First-principles data

When tetragonal Ti₂Mn₂IrPtAl₂ in No. 115 is calculated with r2SCAN, the Ti 3d orbital occupancy per atom is 2.9, the normalized first moment of the occupied Ti 3d projected density of states about EF is -2.66 eV, the Mn 3d orbital occupancy per atom is 5.9, the normalized first moment of the occupied Mn 3d projected density of states about EF is -2.17 eV, the Ir 5d orbital occupancy per atom is 8.0 and the normalized first moment of the occupied Ir 5d projected density of states about EF is -4.02 eV.